Task: estimate the r2SCAN+rVV10 result for As_Se in Bi₃SbSeTe₅ in R3m (1 in 4) (remark: doubtful: it includes the strain energy of another functional's geometry).
Answer: substitution energy E_sub 1.24 eV